DFT results

With r2SCAN meta-GGA, we obtain for Ti substituting for Mo at the coincidence interface of tetragonal MoSi2(110) with Ti-terminated TiN(111) (one impurity atom per 0.71 nm², near-coincidence match of 4:9 surface cells, in-plane rotation 0.1°, misfit accommodated by straining TiN 0.9% and 0.6%) (remark: not checked against measurements; an idealized interface, with no sites tried inside the TiN; may not be fully relaxed) a segregation energy from a substitutional site in bulk MoSi2 (negative if bound) (most stable site) of -0.24 eV.
Calculations on Mn replacing Si at the (114)[1-10] STGB in C11b MoSi2 (1 solute atom per 0.81 nm²) with r2SCAN meta-GGA (remark: not checked against measurements) yield a segregation energy from a substitutional site in bulk MoSi2 (negative if bound) (most stable site) of -1.58 eV.